First-principles data

crystal, space group, method, remark, result
SrLaAgSe3, Cmcm, BEEF-vdW, -, hole mass (harmonic mean over directions) 0.733 m_e
YTeCl, P4/nmm, DFT (PBEsol), -, hole mass (harmonic mean over directions) 0.328 m_e; shear modulus (Hill average) 35.27 GPa; Young's modulus (Hill average) 90.55 GPa; elastic constant C11 101.7 GPa; elastic constant C12 61.73 GPa
K3LuNb2O8, P-3m1, DFT-LDA, doubtful, hole mass (harmonic mean over directions) 4.203 m_e
ZrSi5C6, R3, LAK, -, hole mass (harmonic mean over directions) 1.028 m_e